Simulation summary

When the gas-phase dissociation GeMe3(SMe)⁺ → GeMe3 + SMe⁺ (rearranged) is calculated with ωB97M-V//ωB97X-D3(BJ) (remark: not checked against measurements), the dissociation energy at 0 K is 3.06 eV.
We ran ωB97M-V//ωB97X-D3(BJ) on the gas-phase dissociation CrO2H(NMe2)⁻ → CrO2H + NMe2⁻ (remark: not checked against measurements; unsure, as CCSD(T) disagrees; the double hybrid and the other functionals disagree) and found that its dissociation energy at 0 K is 4.84 eV.
We ran ωB97M-V//ωB97X-D3(BJ) on the gas-phase dissociation Hf(iPr)(NMe2)3⁺ → Hf(iPr)(NMe2)2⁺ (rearranged) + NMe2 (remark: not checked against measurements) and found that its dissociation energy at 0 K is 2.59 eV.
When the gas-phase dissociation P(OH)(OiPr)2⁻ (in loosely held pieces) → P(OiPr)2⁻ + OH is calculated with ωB97M-V//ωB97X-D3(BJ) (remark: not checked against measurements), the dissociation energy at 0 K is 3.90 eV.
We ran ωB97M-V//ωB97X-D3(BJ) on the gas-phase dissociation Co(vtms)(CO)2(NO)⁺ → Co(CO)2(NO)⁺ + SiMe3(vinyl) (vtms: vinyltrimethylsilane) (remark: not checked against measurements; far from the other functionals; spin-contaminated) and found that its dissociation energy at 0 K is 1.47 eV.
When the gas-phase dissociation YCl2(NMe2)⁻ → YCl(NMe2) + Cl⁻ is calculated with ωB97M-V//ωB97X-D3(BJ) (remark: not checked against measurements), the dissociation energy at 0 K is 2.82 eV.
When the gas-phase dissociation Fe(C2Me2)(CO)4⁻ (in loosely held pieces) → Fe(C2Me2)(CO)3⁻ + CO (C2Me2: 2-butyne) is calculated with ωB97M-V//ωB97X-D3(BJ) (remark: not checked against measurements; the double hybrid and the other functionals disagree), the dissociation energy at 0 K is 0.30 eV.
We ran ωB97M-V//ωB97X-D3(BJ) on the gas-phase dissociation YPhCl2⁺ (rearranged) → YPhCl + Cl⁺ (remark: not checked against measurements) and found that its dissociation energy at 0 K is 10.62 eV.
We ran ωB97M-V//ωB97X-D3(BJ) on the gas-phase dissociation Co(NH2)(cod)⁻ → Co(NH2)⁻ + cod (cod: 1,5-cyclooctadiene) (remark: not checked against measurements; spin-contaminated) and found that its dissociation energy at 0 K is 1.40 eV.
We ran ωB97M-V//ωB97X-D3(BJ) on the gas-phase dissociation TeCl(OSiMe3)⁺ → Te(OSiMe3)⁺ + Cl (remark: not checked against measurements) and found that its dissociation energy at 0 K is 2.66 eV.
We ran ωB97M-V//ωB97X-D3(BJ) on the gas-phase dissociation Mo(CO)5(NMe3)⁻ (in loosely held pieces) → Mo(CO)4(NMe3)⁻ + CO (remark: not checked against measurements) and found that its dissociation energy at 0 K is 1.09 eV.
We ran ωB97M-V//ωB97X-D3(BJ) on the gas-phase dissociation SbCl2(OSiMe3)⁺ → SbCl2 + OSiMe3⁺ (rearranged) (remark: not checked against measurements) and found that its dissociation energy at 0 K is 0.59 eV.